- Au3Co2Ti3 (space group P-62m): r²SCAN-L (remark: doubtful: it includes the strain energy of another functional's geometry) formation energy per atom -0.37 eV atom⁻¹
- InAlO3 (space group R3c): PBEsol formation energy per atom -2.36 eV atom⁻¹
- Au2CdSiS3Te (space group Cm): PBEsol formation energy per atom -0.24 eV atom⁻¹
- AgScSe4Sn2 (space group P-1), P-1 configuration: PET-OMat-S (machine-learned potential) formation energy per atom -0.72 eV atom⁻¹
- GeO2 (space group I41/amd): optPBE-vdW formation energy per atom -1.71 eV atom⁻¹ [expt.: GeO2 (phase not stated): formation enthalpy -580 kJ/mol, or -2 eV/atom (298 K)]
- NbPtS3Se (space group P3m1): HSE06 (remark: doubtful: it includes the strain energy of another functional's geometry) formation energy per atom -0.72 eV atom⁻¹
- GaNi2Pd8 (space group C2/m): PBEsol formation energy per atom -0.15 eV atom⁻¹
- Nb3S5Se (space group P3m1): TM (remark: doubtful: it includes the strain energy of another functional's geometry) formation energy per atom -1.13 eV atom⁻¹
- La2O6PbSr (space group R-3): HSE06 formation energy per atom -2.61 eV atom⁻¹
- BPt (space group R-3m): HSE06 (remark: doubtful: it includes the strain energy of another functional's geometry) formation energy per atom -0.27 eV atom⁻¹
- TlAgMnSnBr6 (space group R3): r2SCAN formation energy per atom -0.97 eV atom⁻¹
- InPd6V (space group P4/mmm): PBEsol formation energy per atom -0.39 eV atom⁻¹
- BaCaZnS3 (space group Cmcm): LDA (remark: doubtful: it includes the strain energy of another functional's geometry) formation energy per atom -1.80 eV atom⁻¹
- SrAg2GeS2Se2 (space group P1), P1 order with 56% unlike pairs: HSE06 formation energy per atom -0.81 eV atom⁻¹
- MnNi3Sc2 (space group Cmmm): PET-OMat-S (machine-learned potential) formation energy per atom -0.34 eV atom⁻¹
- C24H12Br6 (space group P-1): vdW-DF-C09 (remark: doubtful: it includes the strain energy of another functional's geometry) formation energy per atom 0.23 eV atom⁻¹
- TaNbWMo (space group P-43m): HSE06 (remark: doubtful: it includes the strain energy of another functional's geometry) formation energy per atom -0.12 eV atom⁻¹
- C21H12OSe2 (space group P2/c): MACE-MPA-0+D3(BJ) (machine-learned potential) (remark: doubtful: it relaxed to a cell whose proportions differ from the given one's by over 8%) formation energy per atom -0.03 eV atom⁻¹
- YSc2Au3 (space group P4/mmm): PBEsol formation energy per atom -0.86 eV atom⁻¹
- Zr4B3C (space group Pm-3m): HSE06 (remark: doubtful: it includes the strain energy of another functional's geometry) formation energy per atom -0.53 eV atom⁻¹
- BrClK6O2 (space group Cmmm): MACE-MPA-0 (machine-learned potential) formation energy per atom -1.46 eV atom⁻¹
- HgLi2S2SnTe2 (space group P1): r2SCAN formation energy per atom -0.66 eV atom⁻¹
- Ir5MoRuTi (space group Pmm2): PET-OMAD-S (machine-learned potential) formation energy per atom -0.48 eV atom⁻¹
- Zr3Co2Cu (space group P4/mmm): r2SCAN formation energy per atom -0.16 eV atom⁻¹